Crystal	Symmetry	System	Theory	Remark	Result	measured
ZrAg3NaS4	P-43m	-	GAM	-	largest normal-mode wavenumber at the simulation cell's Brillouin-zone center 338.9 cm-1; Poisson's ratio (Hill) 0.303; polycrystalline longitudinal sound velocity 3.150 km/s; transverse elastic wave velocity in the polycrystal 1.674 km/s; Debye temperature from elastic wave velocities 184.5 K	-
TiCo4Ni4	I4/mmm	-	DFT (PBEsol)	-	density of states N(E) averaged over approximately E_F ± 0.4 eV 1.150 states/eV per atom; near-E_F spin polarization -54.87 %; max. atomic spin moment m_s 1.373 μB; alloy formation enthalpy from the I4/mmm parent compounds TiNi8 and TiCo8 18.72 meV atom⁻¹	-
AgCsTeCl6	P312	(11-20) facet, 10.4 Å film	HISS	-	computed bandgap 3.33 eV	-
SnHfS3Se	Imm2	(1 1 0) facet, 10.4 Å film	hybrid DFT (HSE06)	-	surface energy 0.35 J/m^2	-
SnSi2Ge3	P21	neutral Sn-on-Ge antisite (next to 1 Si and 3 Sn), 24-atom cell, from the pure elements	DFT (LDA)	-	energy of formation 0.48 eV	-
double perovskite ZrLa2MgO6	-	(0 1 0) facet, 5.8 Å film	hybrid DFT (HSE06)	-	CBM depth below vacuum 1.60 eV	-
Na2RbCs3As2	P3m1	-	HSEsol	doubtful: it includes the strain energy of another functional's geometry	alloy formation enthalpy from the P63/mmc parent compounds Rb2NaAs and Cs2NaAs 2.579 meV atom⁻¹	-
InY3La12	P4/mmm	-	DFT (r2SCAN)	-	density of states N(E) averaged over approximately E_F ± 0.4 eV 1.391 states/eV per atom	-
Ni4TiP2	P42/mnm	-	HISS	-	density of states N(E) averaged over approximately E_F ± 0.4 eV 0.496 states/eV per atom	-
PtBr3	C2/c	-	DFT (PBEsol)	-	electron effective mass 0.46 m_0	-
PdRh2La2	-	film, in (100) orientation,, about 9 Å thick (on the ordered crystal's own axes), with Pr for the outermost La	DFT (PBEsol)	-	density of states N(E) averaged over approximately E_F ± 0.2 eV 1.874 states/eV per atom; near-E_F spin polarization 67.18 %; max. atomic spin moment m_s 1.918 μB	-
PtFeRuNb	Pmmm	neutral Ru vacancy (V_Ru), 32-atom cell, from the pure elements	r²SCAN+rVV10	doubtful: it includes the strain energy of another functional's geometry	energy of formation 2.11 eV	-
BeCsCl3	C2/m	(1 1 0) facet, 7.0 Å film	PET-OMat-S (machine-learned potential)	-	surface energy 0.09 J/m^2	-
CsI2Br	Pnma	(001) surface, 14.5 Å film	DFT (r2SCAN)	-	ionisation energy 6.29 eV	-
hexagonal LaH3O3	-	(0001) facet, 9.5 Å film	DFT (r2SCAN)	-	surface energy 0.69 J/m^2	-
Sn3HfO8	Cm	-	evGW0@PBEsol	-	computed largest energy gap near the Fermi level 4.326 eV; computed highest occupied to lowest unoccupied eigenvalue gap 4.326 eV	-
FeRaLiF6	P312	(11-20) facet, 8.0 Å film	DFT (r2SCAN)	-	max. atomic spin moment m_s 4.152 μB	-
Hg3Cd4S6Se	P1	Sb substitutional on S (Sb_S) (site 6 of 6), 1 in 12	DFT (LDA)	doubtful	net spin magnetisation per cell 0.000 μB; max. atomic spin moment m_s 0.000 μB	-
AlPtU	P-62m	(10-10) facet, 5.9 Å film	DFT (LDA)	doubtful: it includes the strain energy of another functional's geometry	surface energy 2.04 J/m^2	-
LaFeAl11	P-1	neutral La-on-Al antisite (next to 8 Al and 1 Fe), 26-atom cell	DFT (PBEsol)	-	density of states N(E) averaged over approximately E_F ± 0.4 eV 0.503 states/eV per atom	-
hexagonal CdSe	-	-	hybrid DFT (HSE06)	-	computed largest energy gap near the Fermi level 1.534 eV; computed highest occupied to lowest unoccupied eigenvalue gap 1.534 eV	band gap = 1.74 eV (hexagonal)
Cd5Mg3S6Se2	Cm	neutral interstitial Li (Li_i), 32-atom cell, from the pure elements	DFT (LDA)	doubtful: it includes the strain energy of another functional's geometry	energy of formation -0.10 eV	-
CdHg4Te5	I-4	Sb substituting for Te (next to 4 Hg), 1 in 15	hybrid DFT (HSE06)	-	energy of substitution 1.26 eV	-
AlCuNi2	I-4m2	(1 0 0) facet, 5.3 Å film	DFT (r2SCAN)	-	surface energy 2.17 J/m^2	-
Ge2SnTe4	C2/m	(1 1 0) facet, 3.9 Å film	hybrid DFT (HSE06)	-	computed bandgap 0.00 eV	-
AlPd8	-	film, in (001) orientation,, about 8 Å thick, with Ga for the outermost Al	hybrid DFT (HSE06)	-	density of states N(E) averaged over approximately E_F ± 0.2 eV 0.705 states/eV per atom	-
BiSnCu	F-43m	neutral Cu vacancy (V_Cu), 24-atom cell, from the pure elements	DFT (r2SCAN)	doubtful	energy of formation -0.28 eV	-
LaSrSi4	I-4m2	neutral Sr self-interstitial (Sr_i), 30-atom cell	optB88-vdW	-	density of states N(E) averaged over approximately E_F ± 0.4 eV 0.388 states/eV per atom	-
Ga2PdIrLa	P4/nmm	-	DFT (PBEsol)	-	volume per atom 18.8 A^3/atom	-
ZnAgAu2	R-3m	-	DFT (PBEsol)	-	bulk modulus 141 GPa	-
Mn2CrGeS6	R3	neutral Cu interstitial, 30-atom cell	PBEsol+DMFT	-	largest long-lived d-shell local moment in the paramagnetic state 4.210 μB; instantaneous d-shell moment (maximum over sites) 4.291 μB	-
In4PdY5	P4/mmm	(1 1 0) facet, 5.0 Å film	hybrid DFT (HSE06)	-	WF 3.26 eV	-